Simulation summary

We ran DFT-PBEsol on BaCaIn₂Al₂Te₈ (P422, No. 89) (-1% biaxial strain in the (001) plane) and found that its frequency of the lowest Γ-point optical mode (negative values denote imaginary frequencies) is 38.48 cm⁻¹. We ran DFT (LDA) on Ge₄S₇O (Cm, No. 8) (remark: doubtful: it includes the strain energy of another functional's geometry) and found that its ΔEf is -0.48 eV atom⁻¹. When PdTl₂F₆ (Fm3̄m, No. 225) is calculated with DFT (LDA), the theoretical min. direct gap is 1.246 eV. When Pb₃Si₅ (Pmm2, No. 25) is calculated with optB88-vdW, the K0 is 46 GPa. We ran DFT-HSE06 on V₂AlC (vanadium aluminum carbide) (R3̄m, No. 166) (on the lattice of Ti2AlC) and found that its theoretical Eg is 0.00 eV. In the lab, unstrained V2AlC (MAX phase) shows a band gap of 0 eV (metallic, no gap). We ran DFT (LDA) on Sr₃AsClBr₂ (P4/mmm, No. 123) and found that its atomic volume is 31.8 Å^3/atom. We ran SevenNet-0 (machine-learned potential) on CsCu₂BiCl₆ (R3̄, No. 148) (-3% uniaxial strain along [0001]) and found that its atomic volume is 33.9 Å^3/atom. We ran DFT-HSE06 on Ir₄Mg₄AlB (C2/m, No. 12) and found that its electronic DOS in a window of about ±0.2 eV centered on the Fermi energy is 0.272 states/eV per atom. We ran SevenNet-l3i5 (machine-learned potential) on Mn₅NiSn₂N₂ (I4/mmm, No. 139) (remark: doubtful: the cell and its end members may not have kept one structure) and found that its ΔH_mix relative to Mn₃SnN (Pm3̄m) and Ni₃SnN (Pm3̄m) is -34.20 meV atom⁻¹. We ran DFT-r2SCAN on MgInBr₂Cl (P4/mmm, No. 123) (+3% uniaxial strain along [110]) (remark: without LO-TO splitting) and found that its maximum zone-center phonon frequency (no LO-TO splitting) is 334 cm⁻¹. We ran PET-MAD-S 1.6+D3(BJ) (machine-learned potential) on Ga₇As₆N (I4̄m2, No. 119) and found that its c44 is 59.50 GPa, its Poisson's ratio νH in the Hill approximation is 0.248, its Vickers hardness HV from an empirical formula is 6.999 GPa, its longitudinal wave velocity of the polycrystalline aggregate is 5.013 km s⁻¹, its vt (polycrystal) is 2.901 km s⁻¹ and its Debye temperature from elastic wave velocities is 350.3 K. When GeSi₃ (P3m1, No. 156) (at 4 GPa) is calculated with DFT-r2SCAN, the a-axis length is 3.813 Å, the cell parameter along the c axis is 6.310 Å, the ρ_calc is 3.278 g/cm3, the mean nearest-neighbour distance is 2.338 Å, the shortest Ge nearest-neighbour distance is 2.351 Å and the longest Ge–neighbour distance in the first coordination sphere is 2.380 Å.